r2SCAN run on SrAu2SnSe4 (I222), at 2 GPa finished: first-shell Sr bond distance (max.) = 3.163 Å, relative volume variation = -6.481 %
r2SCAN run on SrCaIrPtSn4 (#38), (001)-plane biaxial strain: +1% finished: first-shell Sr bond distance (max.) = 3.625 Å, (001) out-of-plane strain = -0.907 %
r2SCAN run on Sr2WAgO6 (C2/m), +2.4% uniaxial strain along [001] finished: first-shell Sr bond distance (max.) = 2.855 Å, mean ε_trans = -1.113 %
HSE06 run on ordered Ba0.25Sr0.75O2 (#69), under uniaxial strain of -3% in the [001] direction finished: first-shell Sr bond distance (max.) = 2.635 Å, mean ε_trans = 0.738 %
HSE06 run on SrCaMg4Al4N8 (#1), (001)-plane biaxial strain: +0.75% finished: first-shell Sr bond distance (max.) = 2.867 Å, (001) out-of-plane strain = -0.433 %
r2SCAN run on SrCaNb2O6 (#31), under uniaxial strain of +1.5% in the [010] direction finished: first-shell Sr bond distance (max.) = 2.773 Å, mean ε_trans = -0.486 %
r2SCAN run on Ba3SrAu2O (C2/m), +0.5% uniaxial strain along [010] finished: first-shell Sr bond distance (max.) = 2.490 Å, mean ε_trans = -0.152 %
HSE06 run on BaSrAl4S8 (#21) finished: first-shell Sr bond distance (max.) = 3.211 Å
HSE06 run on SrAg2SnS3Se (#1), under uniaxial strain of +1.5% in the [010] direction finished: first-shell Sr bond distance (max.) = 3.570 Å, mean ε_trans = -0.472 %
r2SCAN run on SrPd5Ge2 (#71), (001)-plane biaxial strain: +1.2% finished: first-shell Sr bond distance (max.) = 4.028 Å, (001) out-of-plane strain = -1.264 %
r2SCAN run on Ba5SrTi4O14 (#38), under uniaxial strain of -0.5% in the [001] direction finished: first-shell Sr bond distance (max.) = 2.833 Å, mean ε_trans = 0.125 %
r2SCAN run on SrAuIn (Pnma), +1.5% biaxial strain in the (001) plane finished: first-shell Sr bond distance (max.) = 4.058 Å, (001) out-of-plane strain = -1.938 %
r2SCAN run on Sr3RuO6 (#12), under uniaxial strain of -1.5% in the [100] direction finished: first-shell Sr bond distance (max.) = 2.569 Å, mean ε_trans = 0.419 %
r2SCAN run on BaSr3Cd4Bi4S2 (Amm2), at 3 GPa finished: first-shell Sr bond distance (max.) = 2.855 Å, relative volume variation = -6.343 %
HSE06 run on Sr2Bi2O2Se3 (C2/m), at 4 GPa finished: first-shell Sr bond distance (max.) = 2.460 Å, relative volume variation = -7.635 %
r2SCAN run on SrRu2Ga5 (Immm) finished: first-shell Sr bond distance (max.) = 3.980 Å
r2SCAN run on SrPbCu4O6 (#12), under uniaxial strain of -3% in the [100] direction finished: first-shell Sr bond distance (max.) = 2.660 Å, mean ε_trans = 1.065 %
r2SCAN run on Sr2RuCuZn6 (#12), (001)-plane biaxial strain: +3% finished: first-shell Sr bond distance (max.) = 4.312 Å, (001) out-of-plane strain = -3.567 %
r2SCAN run on BaSrRu2O6 (#44), under uniaxial strain of -0.75% in the [001] direction finished: first-shell Sr bond distance (max.) = 3.062 Å, mean ε_trans = 0.239 %
HSE06 run on SrTaNO2 (#46), (001)-plane biaxial strain: -3% finished: first-shell Sr bond distance (max.) = 3.178 Å, (001) out-of-plane strain = 2.837 %
r2SCAN run on orthorhombic strontium molybdenum trioxide, (001)-plane biaxial strain: +0.8% finished: first-shell Sr bond distance (max.) = 2.830 Å, (001) out-of-plane strain = -0.738 %
HSE06 run on SrS3 (strontium trisulfide) (#41), (001)-plane biaxial strain: +1.2% finished: first-shell Sr bond distance (max.) = 3.546 Å, (001) out-of-plane strain = -1.195 %
r2SCAN run on Sr3Al2Ge2 (#71), (100)-plane biaxial strain: -1.5% finished: first-shell Sr bond distance (max.) = 3.582 Å, (100) out-of-plane strain = 0.515 %
r2SCAN run on Sr3Zn4Si2 (#12), (001)-plane biaxial strain: +1.5% finished: first-shell Sr bond distance (max.) = 3.465 Å, (001) out-of-plane strain = -0.780 %